Calculated properties

With ωB97M-V/SMD//B3LYP-D4 with no outer waters, we obtain for Ga(C4H13N3)(H2O)3³⁺ (aq) (octahedral, singlet, ligand bound by 3 amine N; ligand, in any protonation state: diethylenetriamine) a minimum ligand amine N–Ga bond order (Wiberg) of 0.43, a maximum Wiberg bond index between Ga and ligand amine N of 0.46, a lowest Ga–O(H2O) WBI of 0.37 and a largest Ga–O(water) Wiberg bond index of 0.39.